IrPt (10-11) (space group No. 166) (7.1 Å thick layer) was studied in MGGAC, where its work function equals 5.40 eV. Au2AgZn (110) (space group No. 123) (4.2 Å thick layer) was studied in DFT-PBEsol, where its work function equals 4.67 eV. AgIn4 (100) (space group No. 87) (3.4 Å thick layer) was studied in HISS, where its work function equals 4.10 eV. Within optB86b-vdW, Pd6Cu2Ge (100) (space group No. 12) (8.0 Å thick layer) is found to have a work function of 4.83 eV.